First-principles data

r2SCAN+rVV10 run on bare AlAs(110) surface, neutral Si atom on As's site, A = 1.36 nm² per surface cell finished: ⟨d(Si–host)⟩ for the bonds of Si in the top atomic layer = 2.41 Å, ⟨d(Si–host)⟩ for Si in atomic layer 3 = 2.46 Å, d̄_Si-host, fourth atomic layer = 2.43 Å, average bond length between a Si atom in the sixth atomic layer and its host neighbors = 2.43 Å
r2SCAN+rVV10 run on bare InAs(110) surface, neutral Si atom on As's site, A = 1.57 nm² per surface cell finished: ⟨d(Si–host)⟩ for the bonds of Si in the top atomic layer = 2.58 Å, average Si–host bond length for Si in the second atomic layer = 2.57 Å, ⟨d(Si–host)⟩ for Si in atomic layer 3 = 2.57 Å, d̄_Si-host, fourth atomic layer = 2.56 Å, average bond length between a Si atom in the sixth atomic layer and its host neighbors = 2.55 Å